At the r²SCAN+rVV10 level, Zr2NiAs (P21/m) shows a crystallographic density Dx of 7.50 g cm⁻³, a formation energy with respect to competing phases of -17 meV/atom, a cohesive energy of 5.93 eV/atom and a density of states at the Fermi level of 0.62 per eV per atom.